Simulation summary

Ba$_2$ZrTiO$_6$ (space group P4/mmm), -2.25% biaxial strain parallel to (001)
functional: MACE-MPA-0 (machine-learned potential)
volume: 14 Å³/atom

Sr$_2$TiRuO$_6$ (space group I4/m)
functional: DFT-PBEsol
largest spin moment on one atom: 0.014 μB

HfTa$_2$O$_6$ (space group P$\bar{3}$m1)
functional: optB86b-vdW+U
calculated band gap: 0.0 eV

HfTaC$_2$ (space group P4/mmm)
functional: PET-MAD-S 1.6 (machine-learned potential)
lowest optical phonon at the zone centre (negative if imaginary): 125.8 cm⁻¹